CaCoSi2 (R-3m) was studied in r2SCAN meta-GGA, where its saturation magnetic polarisation J_s equals 0.14 T and its spin polarization at the Fermi level equals -41 %.
Within r2SCAN+rVV10, K3ICl2 (P-3m1) is found to have an effective mass of electrons of 0.43 m₀.
Ca2MoN3 (P-1) was studied in r2SCAN meta-GGA, where its 45 component of the elastic stiffness tensor in Voigt notation equals 1.7 GPa, its 46 component of the elastic stiffness tensor in Voigt notation equals -4.3 GPa and its 56 component of the elastic stiffness tensor in Voigt notation equals -7.1 GPa.
Within r2SCAN meta-GGA, Li2AgGe (R-3m) is found to have a maximum ρλ over the transport axes of 70.2 ×10⁻¹⁶ Ω m².
Ta3V3Pt2 (R32) was studied in r2SCAN meta-GGA, where its PDOS(E_F) of tantalum 5d orbitals per eV per atom of Ta equals 0.44, its PDOS(E_F) of vanadium 3d orbitals per eV per atom of V equals 1.25 and its PDOS(E_F) of platinum 5d orbitals per eV per atom of Pt equals 0.28.
LiMnI3 (C2/m) was studied in r2SCAN+U+rVV10, where its average Bader charge of Li equals 0.91 e, its average Bader charge of Mn equals 1.16 e and its average Bader charge of I equals -0.69 e.
Within r2SCAN meta-GGA, Zr4CuAl2 (I4mm) is found to have a maximum ρλ over the transport axes of 37.7 ×10⁻¹⁶ Ω m².
NiAs-type nickel bismuthide was studied in r2SCAN meta-GGA (remark: metallic, and in good metals electrons carry most of the heat), where its electronic thermal conductivity from the Wiedemann–Franz law at 300 K equals 72 W/(m K), its bulk modulus divided by modulus of rigidity equals 2.46, its longitudinal wave speed c_L equals 3.69 km s⁻¹, its transverse speed of sound equals 1.90 km s⁻¹, its Debye velocity equals 2.12 km s⁻¹, its Debye temperature θ_D equals 236 K and its theoretical minimum κ_L equals 0.58 W/(m K).
Ba7In10 (R-3m) was studied in r2SCAN meta-GGA, where its nearest-neighbour spacing d(In–In) equals 3.02 Å and its nearest-neighbour Ba–In distance equals 3.51 Å.
TiMoSb4 (Cm) was studied in r2SCAN meta-GGA (remark: metallic, and in good metals electrons carry most of the heat), where its bulk modulus divided by modulus of rigidity equals 1.43, its longitudinal wave speed c_L equals 4.85 km s⁻¹, its transverse speed of sound equals 2.92 km s⁻¹, its Debye velocity equals 3.22 km s⁻¹, its Debye temperature θ_D equals 342 K and its theoretical minimum κ_L equals 0.76 W/(m K).
Within r2SCAN meta-GGA, Pd6Au5Sn (Immm) is found to have a σ_abs/V for a small spherical nanoparticle in water at λ = 400–700 nm of 21 μm²/μm³ and a σ_abs/V for a small spherical nanoparticle in water at λ = 700–1350 nm of 4.7 μm²/μm³.
Within r2SCAN meta-GGA, SrZn2F6 (C2/m) is found to have a 46 component of the elastic stiffness tensor in Voigt notation of 6.2 GPa.
BaSr3O4 (Cmmm) was studied in r2SCAN shifted to the HSE06 gap, where its threshold energy for direct absorption of 1 per micrometer equals 4.30 eV, its theoretical absorption onset relative to the band gap equals 0.13 eV, its threshold energy for direct absorption of 10 per micrometer equals 4.99 eV, its optical absorption coefficient for vertical transitions at a wavelength of 589 nm equals 0.00 per μm and its maximum theoretical PV efficiency for a 0.5-micrometer-thick absorber (direct absorption only) equals 0.0 %.
Mg2ZnMoO6 (R3) was studied in r2SCAN meta-GGA, where its splitting of the top two valence bands equals 0.00 eV.
SmScGe (I4/mmm) was studied in r2SCAN meta-GGA, where its σ_abs/V for a small spherical nanoparticle in water at λ = 400–700 nm equals 16 μm²/μm³ and its σ_abs/V for a small spherical nanoparticle in water at λ = 700–1350 nm equals 4.5 μm²/μm³.
Within r2SCAN meta-GGA, Ca3Au2As (P-3m1) is found to have a reflectance at 450 nm of 53 %, a reflectance at 550 nm of 55 %, a reflectance at 633 nm of 49 % and a reflectance at 650 nm of 47 %.
Within r2SCAN meta-GGA, Y2TeO6 (P21/c) is found to have a ⟨V_Bader⟩(Y) of 12.8 Å^3, a ⟨V_Bader⟩(Te) of 8.2 Å^3 and a ⟨V_Bader⟩(O) of 15.2 Å^3.
Within r2SCAN meta-GGA, Hf2NbRh5 (Pbam) is found to have a Drude plasma energy ħΩ_p of 2.98 eV, a v_F,rms of 3.73 ×10⁵ m/s, a ρλ of 22.6 ×10⁻¹⁶ Ω m², a minimum unscreened plasma frequency of 2.74 eV, a largest intraband plasma frequency of 3.37 eV and a ρλ along the most favorable axis of 18.5 ×10⁻¹⁶ Ω m².
Mn4SnSb3 (P-6m2) was studied in r2SCAN meta-GGA (remark: metallic, and in good metals electrons carry most of the heat), where its bulk modulus divided by modulus of rigidity equals 1.59, its longitudinal wave speed c_L equals 3.85 km s⁻¹, its transverse speed of sound equals 2.25 km s⁻¹, its Debye velocity equals 2.50 km s⁻¹, its Debye temperature θ_D equals 268 K and its theoretical minimum κ_L equals 0.60 W/(m K).
Within r2SCAN meta-GGA, HfPd9Sb2 (P4/mmm) is found to have a density of states at the Fermi level of 0.53 per eV per atom.
Within r2SCAN meta-GGA, Sr2Zn4In3Ga (P-4m2) is found to have a calculated density of 6.13 g cm⁻³.
Mg5Si3 (P4/ncc) was studied in r2SCAN meta-GGA, where its average Bader charge of Mg equals 1.53 e and its average Bader charge of Si equals -2.56 e.
Within r2SCAN+rVV10, Ba3SnAs3 (Pnma) is found to have a density of states at the Fermi level of 0.068 per eV per atom.
Within r2SCAN+U, Ba2UVO6 (R-3m) is found to have an electron DOS effective mass of 1.5 m₀, an effective density of states in the conduction band at 300 K of 4.6e+19 cm^-3, an energy separation to the next conduction band of the same spin of 1.02 eV, a spin splitting between the conduction band edges of 0.90 eV, a hole effective mass of 2.1 m₀ and an effective hole mass for density of states calculations of 2.7 m₀.